According to TASK, a Ga vacancy with added 2 H near the interface of Al2O3 on GaN(0001) (0.8 Å into the GaN from interface 1, the Ga face, (0001), of GaN against Al2O3) (remark: one site in one model; a metastable level in HSE06; includes a wider rearrangement of the stack; a broken-symmetry spin state; the same calculation in HSE06 missed its lab check) has a defect transition level (+2/+1) above EV of GaN of 0.64 eV. At the DFT (r2SCAN) level, a free-standing (10-11) slab, 1.13 nm thick, of NbSi2 (space group P6222, No. 180) (29-layer slab, Si-terminated on both sides, outermost Si–Si interlayer spacing 0.67 Å before relaxation, transport along [1-210] at 300 K, projected onto atomic spheres) (remark: partly reconstructed from the ideal cut) shows a fraction of the ballistic conductance carried by layer 13 from the top (Si) of 0.8 %, a fraction of the ballistic conductance carried by layer 14 from the top (Nb) of 8.0 %, a fraction of the ballistic conductance carried by layer 15 from the top (Nb) of 6.9 %, a fraction of the ballistic conductance carried by layer 16 from the top (Nb) of 8.9 %, a fraction of the ballistic conductance carried by layer 17 from the top (Si) of 0.7 % and a fraction of the ballistic conductance carried by layer 18 from the top (Si) of 0.4 %. According to r²SCAN+rVV10, polar orthorhombic HfO2 whose cation sites are 12.5% Y and 6.25% Ti, with 3.12% of the O sites vacant to compensate (stress-free, single Hf26Y4Ti2O62 special quasirandom structure, lowest-barrier path found without constraints for polarization reversal in 32 formula units) (remark: not checked against measurements; the polar phase is strongly distorted) has a polarization reversal barrier of 54.8 meV per formula unit. According to r²SCAN + transition-state theory, an interstitial O2 molecule in amorphous Ga-Zn oxide (Ga:Zn = 1:1) (mean over sites beside voids) (remark: a learned potential made the glass; not checked against measurements; it may sooner change its charge at most sites; a lower hop is often missed; one hop doesn't show how mobile it is) has a common logarithm of the O2 jump rate over the lowest barrier, per second, 100 °C, charge state 0 of -4.2, a common logarithm of the O2 jump rate over the lowest barrier, per second, 250 °C, charge state 0 of 0.4 and a common logarithm of the O2 jump rate over the lowest barrier, per second, 400 °C, charge state 0 of 3.0. According to detailed balance with unit sticking on RPBE//rev-vdW-DF2, NH3* on Rh(100) (remark: the same calculation in rev-vdW-DF2 missed its lab check on binding energies) has a log₁₀ of the desorption rate coefficient in s⁻¹ at 200 °C of 9.1, a log₁₀ of the desorption rate coefficient in s⁻¹ at 300 °C of 10.1 and a log₁₀ of the desorption rate coefficient in s⁻¹ at 400 °C of 10.7. At the r²SCAN on r²SCAN+rVV10 geometries level, a Ti atom (bonded to 4 Cl, and to 2 O of the surface) of intact adsorbed TiCl4 on AlN(10-10) with 1 ML of OH on Al and 1 ML of H on N (1 ML = one per top-layer atom of that element) (surface concentration Γ = 1.08 nm⁻²) (remark: the surface is metastable, as it has a lower form) shows a net Bader charge of the titanium atom in the ground state of 2.14 e. According to r²SCAN molecular dynamics, the recoil ejection of SiHCl2 from the surface of H-terminated Si0.5Ge0.5(100)-(2×1) (one H per dimer atom) after addition of 4.9 HCl per nm² (recoil: 2.918 eV to whole SiHCl2, direction: outward normal, surface attachment: 1 Si-Ge bond, depth of group's Si below highest atom: 2.42 Å, cell: 1.22 nm², temperature: 0 K, one trajectory) (remark: may be off, as the trajectory didn't conserve energy well) has a max atomic displacement (slab atoms, at the time of SiHCl2 escape) of 0.52 Å. According to LAK on r²SCAN geometries, an O atom (bonded to 4 In; 2.77 Å from the defect) at an O vacancy holding one H (charge +1; as H on metal; the missing O was bonded to 3 In and 1 Ga; nearest metals In at 2.0 Å, In at 2.1 Å, Ga at 2.1 Å, In at 2.7 Å and Ga at 3.7 Å) in indium gallium oxide (amorphous, 3 In per 1 Ga) (remark: such values missed their lab check; a learned potential made the glass) has a nuclear quadrupole coupling constant C_Q of ¹⁷O of -2.53 MHz. According to DFT (r2SCAN), V_Y-H_i in cubic Y2O3 (charge -2, C1 symmetry, atom: the defect's H, with 1 O as neighbours) has a H···O distance to the nearest acceptor that the O–H bond points toward of 2.25 Å, a R(O···O) to the nearest acceptor faced by the O–H group of 3.08 Å and an O–H···O bond angle for the closest acceptor that O–H points towards of 143 deg. According to r²SCAN molecular dynamics, the Al primary knock-on atom (PKA) in AlSb (space group F-43m, No. 216) (T = 0 K, N = 144 atoms, CN = 4 (Sb), PKA direction [0.34 0.92 -1], 49° off the PKA→Sb bond vector, impact parameter b = 1.1 Å to Al 4.2 Å ahead) (remark: not checked against measurements; from the kinematics of one head-on collision with a free atom) has a threshold H ion energy for any lasting displacement damage of 52.1 eV, a threshold He ion energy for any lasting displacement damage of 16.1 eV, a threshold B ion energy for any lasting displacement damage of 8.86 eV, a threshold F ion energy for any lasting displacement damage of 7.47 eV, a threshold Ar ion energy for any lasting displacement damage of 7.52 eV and a threshold As ion energy for any lasting displacement damage of 9.30 eV. According to HSE06 on r²SCAN geometries, In substituting for Si at the C-core basal-plane 90° Shockley partial in SiC (space group P63mc, No. 186) (4H polytype, Burgers vector 1/3⟨1-100⟩, line along ⟨11-20⟩, glide plane (0001), core structure: glide set, with the single-period reconstruction, one defect per 12.3 Å of line) (remark: not checked against measurements) has a ground-state charge of the core-segregated defect with EF at the middle of the band gap of -1 e, a thermodynamically stable defect charge state in bulk, midgap Fermi level of -1 e, a Fermi level above the bulk VBM at which the defect at the core changes between charge states +1 and 0 of 0.72 eV, a Fermi level above the bulk VBM at which the defect at the core changes between charge states 0 and -1 of 0.73 eV and a bulk defect level (0/-1) above Ev of 0.37 eV. At the rev-vdW-DF2 level, an ordered monolayer of the phosphonic acid C8H19O3P (R-PO(OH)2 → RPO3H* + ½ H2, R = octyl) on bare RuAl(110) surface (3.19 molecules/nm², 2 per cell) (remark: this kind of calculation missed its lab check; r2SCAN+rVV10's magnetism here may be an artefact; such tilts were far too large) shows an average tail tilt angle from the surface normal of 59 deg. At the r²SCAN ΔSCF on r²SCAN+rVV10 geometries level, a surface Pd atom (bonded to H and 9 Pd; level with the adsorbate-free surface's top heavy atom; one of 2 alike) beside reacted HCl (split into Cl (on Pd) and H (on Pd)) on bare Pd(111) (coverage 0.95 per nm²) (remark: other products may be lower) shows a Pd 3d5/2 BE (vs. EF, one-point calibration to experiment) of 335.06 eV, a Pd 3d5/2 chemical shift referenced to the substrate's own Pd 3d5/2 line of -0.03 eV, an initial-state component of the Pd 3d5/2 binding energy shift with respect to the substrate line of -0.33 eV and a screening component of the substrate-referenced palladium 3d5/2 binding-energy shift of 0.30 eV. At the ωB97M(2) with measured sublimation enthalpies and rev-vdW-DF2's formation energy of the solid level, the reaction 31 Ni(acac)2(g) + 12 SiHCl3(g) + 43 H2(g) → Ni31Si12(s) + 62 CH2CCHCCH(g) + 36 HCl(g) + 124 H2O(g) (acac: acetylacetonate) (remark: the same calculation in ωB97M-V missed its lab check) shows a ΔrH(298 K) of 236.29 eV. At the DFT (r2SCAN) level, one extra Cd atom in Ta2AlC (space group P63/mmc, No. 194) (having replaced one Al by kick-out, that Al pushed off its site) shows a magnetic moment on the Cd atom of 0 Bohr magnetons, a relaxation volume of 16.7 Å^3, a closest Cd-Ta contact of 2.88 Å and a closest Cd-Al contact of 3.02 Å. At the r²SCAN with a full core hole level, an O atom (neighbours Zn at 1.91 Å (which has 4 O), In at 2.09 Å (5 O), In at 2.10 Å (5 O); 1.72 Å from the defect) at an O vacancy (charge +2; the missing O was bonded to 3 In and 1 Zn; nearest metals Zn at 2.4 Å, In at 2.4 Å, In at 2.5 Å, In at 2.7 Å and In at 2.9 Å) in amorphous In-Ga-Zn-O (In:Ga:Zn = 1:3:6) (broadening = 1 eV, energy calibrated to expt. ZnO peak) (remark: such values missed their lab check; a learned potential made the glass; includes a lasting rearrangement of the glass) shows an O K-edge absorption onset at a cross section of 0.25 Mb of 531.30 eV, an O K-edge XAS centroid (528–548 eV) of 538.53 eV, a position of the 1st of 3 absorption peaks at the O K edge of 533.4 eV, a photon energy of O K-edge absorption peak 2 of 3 of 539.0 eV and an energy of the 3rd of 3 absorption maxima at the oxygen K edge of 541.1 eV. At the r²SCAN molecular dynamics level, the recoil ejection of Mo from the surface of initially bare Mo(100), then modified (added N: 5.1 per nm²) (kick along the outward normal to the Mo atom, which has 9 Mo-Mo and 2 Mo-N bonds to the surface and lies 0.44 Å below the highest atom, 0.79 nm² cell at 0 K) (remark: this method missed its lab check on differences between elements' cohesive energies) shows a recoil energy threshold of 7.39 eV and a threshold recoil energy divided by the unrelaxed removal energy of 0.97. At the DFT (r2SCAN) level, Ru (space group Fm-3m) (in shear on (111) along [-1-12], other stresses relaxed) (remark: past the first instability in r2SCAN) shows a τ_true(γ = 28%) of 31.0 GPa. At the r²SCAN+rVV10 level, a single H adatom on monolayer 1T-PtSe2 (remark: this method missed its lab check on barriers) shows a lowest-barrier direction's hop activation energy of 0.549 eV. At the HSE06 on r²SCAN geometries level, (001) cleavage of TiO2 (space group P42/mnm, No. 136) (rutile structure, cleaved between atomic layers 1.48 Å apart, both surfaces terminated by Ti and O) (remark: not checked against measurements; may depend on the slab's thickness) shows an ideal work of separation to form two surfaces relaxed with (1×1) periodicity of 3.07 J m⁻². At the DFT (r2SCAN) level, an O atom (bonded to 3 Ga at 1.84 to 2.00 Å) (the 2nd highest in coupling of 3 such) in Ga2O3 in the amorphous phase (quenched, defect-free, sample ID 6) (remark: such values missed their lab check; a learned potential made the glass) shows a nuclear quadrupole coupling constant C_Q of ¹⁷O of 5.88 MHz and a ηQ of 0.24. According to r²SCAN+rVV10, a near-interface As-Ga3 dangling bond for HfO2 on GaAs(110) (1.2 Å into the GaAs from interface 2, the lower (110) face of GaAs against HfO2, total charge 0, reaction: As• + NH3 → As-NH2 + H) (remark: one path at one site in one model; the released atom ends up bonded, not free; more than one step, with one saddle converged; not checked against measurements) has a ΔETS vs. DB⁰ + NH3(g) of 1.53 eV. At the r²SCAN+rVV10 level, Zn/Sb co-substituted rutile TiO2 (4 Zn and 8 Sb per 12 f.u., each replacing one Ti) (lowest-energy config. found, stress = 0, SG P42/mnm, ideal rutile axes a ≤ b) (remark: not checked against measurements) shows a length of lattice vector a of 4.672 Å, a unit cell parameter b of 4.672 Å, a cell length c of 3.100 Å and a V/f.u. of 33.83 Å^3. At the r²SCAN+rVV10 on rescaled r²SCAN geometries level, C at a vacancy trap on the V sublattice of V2N (space group P-31m, No. 162) (C with 6 V neighbours, host N displaced off lattice sites, vacancy formation included, C from diamond, removed V referenced to the pure element) (remark: not checked against measurements; a site further from the vacancy may bind it more) shows an E_sol (no ZPE) of 2.77 eV. According to DFT (r2SCAN), the screw-oriented perfect dislocation in GaP (space group F-43m, No. 216) (Burgers vector 1/2⟨110⟩, line along ⟨110⟩, core structure: glide set, reconstructed with a double period, dipole array with cores 19 Å apart) (remark: this method missed its lab check; the lowest core is split in two, so its energy depends on the cell) has a core energy relative to the lowest-energy core structure in r2SCAN of 0.036 eV/Å. At the binary-encounter-Bethe (BEB) theory on Hartree-Fock orbitals with an ωB97M-V threshold level, gaseous La(NH2)(OiPr)2 (name: amidodiisopropoxolanthanum) (remark: not checked against measurements) shows a kiz (Maxwellian, Te = 2 eV) of 6.6e-16 m³/s, a kiz (Maxwellian, Te = 3 eV) of 5.1e-15 m³/s, a kiz (Maxwellian, Te = 5 eV) of 3.3e-14 m³/s and a kiz (Maxwellian, Te = 10 eV) of 1.8e-13 m³/s. According to r²SCAN+rVV10, a cluster of 2 Cu atoms on the bare RuO2(110) surface (putative global minimum, unreacted with the surface) (remark: this method missed its lab check; the slab's magnetism may be an artefact) has an energy released per atom when isolated adatoms aggregate into the cluster (positive if exothermic) of 0.59 eV and an energy cost of splitting off one atom as an isolated adatom of 1.17 eV. According to harmonic transition-state theory on rev-vdW-DF2, the reaction Ni(dmap)2* → Ni(dmap)* + dmap* on Al/Ni-terminated NiAl(110) precovered with 12.2 Al per nm² (1.64 nm² cell, dmap: 1-dimethylamino-2-propoxide) (remark: this method missed its lab check on clean surfaces' barriers; the saddle is mainly another motion than the bond's breaking; may be too fast, as any rise to the separated fragments isn't counted; DFT didn't follow the whole path; further bonds break past the saddle) has a log10 of the rate constant of the forward reaction in s⁻¹ at 200 °C of 11.8, a log10 of the rate constant of the forward reaction in s⁻¹ at 300 °C of 12.0, a log10 of the rate constant of the forward reaction in s⁻¹ at 400 °C of 12.1 and a log₁₀ of the surface reaction probability per collision from the gas phase at 300 °C of 0.0. According to r²SCAN molecular dynamics, the recoil ejection of AlF2 from the surface of rearranged amorphous Al2O3 with OH, then modified by adding 1.8 HF per nm² (single-trajectory MD, 18.77 eV recoil of the whole AlF2 group along the outward surface normal, 2 Al-O bonds to the surface, Al 1.68 Å below the highest atom, 1.11 nm² cell, 0 K, departing fragment including ligands taken along by the kicked atoms and excluding any that broke off) (remark: may be off, as the trajectory didn't conserve energy well; a learned potential made the glass) has an elevation gain of the departing fragment at 62.96 fs of 3.55 Å, an elevation gain of the departing fragment at 76.46 fs of 4.03 Å, an elevation gain of the departing fragment at 94.43 fs of 4.52 Å, an elevation gain of the departing fragment at 141.91 fs of 5.00 Å and an elevation gain of the departing fragment at 256.81 fs of 5.51 Å. At the rev-vdW-DF2 level, the band of the antisymmetric C-H stretch of CH3 bonded to Si (the highest in wavenumber of 3 such; 2 modes per cell) at the reacting site after the step SiMe3(NMe2) → SiMe3* + NMe2* on bare GaN(10-10) surface (simulation cell of 1.0 nm²) (remark: the product may have lower forms) shows an average length of the bonds undergoing the stretching vibration of 1.097 Å. According to DFT (PBEsol), Mg and Hf co-doped wurtzite AlN (8.33% and 8.33% of cation sites, respectively) ((0001) film, -2% biaxial strain, Al40Mg4Hf4N48 SQS cell, homogeneous polarization switching via the h-BN-like structure) (remark: the same calculation in r2SCAN+rVV10 missed its lab check; real films switch at far lower fields) has an intrinsic coercive field from the maximum slope of the switching path, forward of 35.7 MV/cm and an intrinsic coercive field for backward switching, from the steepest slope of the energy path of 34.9 MV/cm. At the hybrid DFT (HSE06) level, Y_Hf-Y_Hf in zircon-type HfSiO4 (lowest-energy configuration for each charge state) (remark: the supercell may bias an open shell's anisotropy; not checked against measurements) shows a variation in defect formation energy with Fermi level at the top of the valence band, charge state -1, isotropic volume change of -1.5% of 402 meV, a variation in defect formation energy with Fermi level at the top of the valence band, charge state -1, isotropic volume change of +1.5% of -400 meV, a ΔE_form (-2% biaxial strain, (001) plane, q = -1, EF at VBM) of 740 meV, a ΔE_form (+2% biaxial strain, (001) plane, q = -1, EF at VBM) of -707 meV, a formation enthalpy change of the defect in charge state -1 with uniaxial loading along [100] to -1% strain, preferred orientation, Fermi energy at the valence-band edge of 160 meV and a formation enthalpy change of the defect in charge state -1 with uniaxial loading along [100] to +1% strain, preferred orientation, Fermi energy at the valence-band edge of -191 meV.